DFT results

DFT (LDA) run on MoPt3SSe4Te3 [Pm] (remark: doubtful: it includes the strain energy of another functional's geometry) finished: enthalpy of mixing ΔH_mix from the Pm end members Mo4SSe4Te3 and Pt4SSe4Te3 = 94.24 meV per atom